| Formula | Symmetry | Method | Result |
|---|---|---|---|
| TaRhS4 | Pmn2_1 | r2SCAN+rVV10 | electron mass within layers 0.86 m_e; electron density of states mass 2.6 m_e; effective density of conduction states at 300 K 1e+20 per cm³; distance to the next conduction band 0.00 eV; hole mass 2.2 m_e; hole mass within layers 1.6 m_e |
| ZnTi2Sn2O7 | C2/c | r2SCAN+rVV10 | electron mass within layers 1.0 m_e; electron density of states mass 1.0 m_e; effective density of conduction states at 300 K 2.5e+19 per cm³; distance to the next conduction band 0.30 eV; hole mass 1.6 m_e; hole mass within layers 1.4 m_e |
| LiScBr4 | P2/m | r2SCAN+rVV10 | electron mass within layers 1.1 m_e; electron density of states mass 6.6 m_e; effective density of conduction states at 300 K 4.3e+20 per cm³; distance to the next conduction band 0.82 eV; hole mass 1.5 m_e; hole mass within layers 1.3 m_e |
| MnIF | P21/c | r2SCAN+U+rVV10 | electron mass within layers 5.2 m_e; electron density of states mass 8.8 m_e; effective density of conduction states at 300 K 6.5e+20 per cm³; distance to the next conduction band of its spin 0.00 eV; hole mass 7.4 m_e; hole mass within layers 5.5 m_e |
| Mg2CrI6 | C2/m | r2SCAN+U+rVV10 | electron mass within layers 1.5 m_e; electron density of states mass 6.1 m_e; effective density of conduction states at 300 K 3.8e+20 per cm³; distance to the next conduction band of its spin 2.07 eV; hole mass 2.3 m_e; hole mass within layers 1.6 m_e |
| C12H40As2Mn3N8S8 | P-1 | r2SCAN+rVV10 | electron mass within layers 0.95 m_e; electron density of states mass 2.6 m_e; effective density of conduction states at 300 K 1.1e+20 per cm³; distance to the next conduction band of its spin 0.25 eV; hole density of states mass 10 m_e; effective density of valence states at 300 K 8.2e+20 per cm³ |
| Ag2ThBr8 | C2/m | r2SCAN+rVV10 | electron mass within layers 2.0 m_e; electron density of states mass 11 m_e; effective density of conduction states at 300 K 9.4e+20 per cm³; distance to the next conduction band 1.49 eV; hole mass 1.6 m_e; hole mass within layers 1.2 m_e |
| TlReOCl4 | C2/m | r2SCAN+rVV10 | electron mass within layers 0.54 m_e; electron density of states mass 4.1 m_e; effective density of conduction states at 300 K 2.1e+20 per cm³; distance to the next conduction band of its spin 0.01 eV; hole mass 2.0 m_e; hole mass within layers 1.9 m_e |
| HgVO3 | P-1 | r2SCAN+rVV10 | electron mass within layers 1.5 m_e; electron density of states mass 3.0 m_e; effective density of conduction states at 300 K 1.3e+20 per cm³; distance to the next conduction band 0.30 eV; hole mass 1.1 m_e; hole mass within layers 0.84 m_e |
| TlOH | P2_1 | r2SCAN+rVV10 | electron mass within layers 0.32 m_e; electron density of states mass 0.92 m_e; effective density of conduction states at 300 K 2.2e+19 per cm³; distance to the next conduction band 0.00 eV; hole mass 0.57 m_e; hole mass within layers 0.50 m_e |
| IrSe2 | P-1 | r2SCAN+rVV10 | electron mass within layers 1.3 m_e; electron density of states mass 3.4 m_e; effective density of conduction states at 300 K 1.6e+20 per cm³; distance to the next conduction band 0.23 eV; hole mass 0.51 m_e; hole mass within layers 0.46 m_e |
| Bi2IrSe4Cl | C2/m | r2SCAN+rVV10 | electron mass within layers 0.31 m_e; electron density of states mass 0.31 m_e; effective density of conduction states at 300 K 4.3e+18 per cm³; distance to the next conduction band 0.94 eV; hole mass 0.83 m_e; hole mass within layers 0.59 m_e |
| Mn3Sb4(N2H4)2(OH)2S8 | P-1 | r2SCAN+rVV10 | electron mass within layers 3.5 m_e; electron density of states mass 2.1 m_e; effective density of conduction states at 300 K 7.8e+19 per cm³; distance to the next conduction band of its spin 0.32 eV; hole mass 41 m_e; hole mass within layers 29 m_e |
| SrSe2F10 | C2/c | r2SCAN+rVV10 | electron mass within layers 3.4 m_e; electron density of states mass 3.9 m_e; effective density of conduction states at 300 K 1.9e+20 per cm³; distance to the next conduction band 0.08 eV; hole mass 3.1 m_e; hole mass within layers 3.9 m_e |
| CoSnF4 | C2 | r2SCAN+U | electron mass within layers 1.3 m_e; electron density of states mass 3.1 m_e; effective density of conduction states at 300 K 1.4e+20 per cm³; distance to the next conduction band of its spin 0.11 eV; distance to the conduction bottom of the other spin 0.04 eV; hole mass 5.0 m_e |
| Pr(NH2SO3)3·2H2O | P-1 | r2SCAN+rVV10 | electron mass within layers 5.9 m_e; electron density of states mass 2.9 m_e; effective density of conduction states at 300 K 1.2e+20 per cm³; distance to the next conduction band 0.01 eV; hole mass 23 m_e; hole mass within layers 37 m_e |